compound; space group; method; L* value; a* coordinate in CIELAB color space; b* coordinate in CIELAB colour space; metric chroma C*ab
YMgAu4Al2; R-3m; DFT-r2SCAN; 84; 6; 9; 11
Ni12Ho2P7; P-6; DFT-r2SCAN; 73; 1; 6; 6
Zr4Ru2In5; P2/m; DFT-r2SCAN; 79; -1; 4; 4
theta-Ni2Si; P63/mmc; DFT-r2SCAN; 74; 2; 9; 9
Sr2NiCu6Zn; C2/m; DFT-r2SCAN; 82; -1; 0.00; 1
Au3Ca2As; Fmmm; DFT-r2SCAN; 77; -4; 7; 8
Al2Pt2Sc; P2_1/m; DFT-r2SCAN; 77; -1; 6; 6
IrLa; P6_3/mmc; DFT-r2SCAN; 74; -4; 0.00; 4
Ag3PtLa4; P4/mmm; DFT-r2SCAN; 76; -9; 6; 11
RuNiScY; F-43m; DFT-r2SCAN; 72; 6; 2; 6
AgTeSe2; I4mm; DFT-r2SCAN; 88; 1; -2; 2
La3PTe2; C2/m; r2SCAN+rVV10; 53; -8; -10; 13
CuRuMg4La2; Amm2; DFT-r2SCAN; 80; 1; 2; 2
Ba2Pd3AgIn4; P-4m2; DFT-r2SCAN; 86; -6; 19; 20
ZnNiHf4; P4/mcc; DFT-r2SCAN; 80; -1; 10; 10
Ga2Mn3Lu3Si; P-62m; DFT-r2SCAN; 77; 0.00; 7; 7
AuCoFe2N; P4/mmm; DFT-r2SCAN; 74; 2; 1; 2
Sn2Ag2Sr; I4/mmm; DFT-r2SCAN; 71; 1; -9; 9
Ho3Pd2Ga9; Immm; DFT-r2SCAN; 83; 0.00; 3; 3
CuPt6Y; P4/mmm; DFT-r2SCAN; 81; 1; -2; 2
Pd6Sr2BAs; R-3m; DFT-r2SCAN; 76; -2; 9; 9
Y3La4S8; C2/m; r2SCAN+rVV10; 41; 26; 8; 27
PdPtZn4; C2/m; DFT-r2SCAN; 82; 1; 13; 13
InPt; P6_3/mmc; DFT-r2SCAN; 78; 1; 6; 6
Sr4Mg3Ga; P4/mmm; DFT-r2SCAN; 82; -5; 3; 6
Ni2BaGe2; I4/mmm; DFT-r2SCAN; 71; 9; 6; 11
Ta4NbMn5; P4/mmm; DFT-r2SCAN; 82; -1; -1; 1
Zn8Rh2Ni; Immm; DFT-r2SCAN; 81; -2; 10; 11
Ga2Pt3Pd2; C2/m; DFT-r2SCAN; 82; 0.00; 4; 4
AuY4Se3; Cmmm; DFT-r2SCAN; 67; -3; 8; 9
AlCa2Ba; P4mm; DFT-r2SCAN; 81; 2; 14; 14
GaZn2BaP; I4mm; DFT-r2SCAN; 76; -3; 1; 3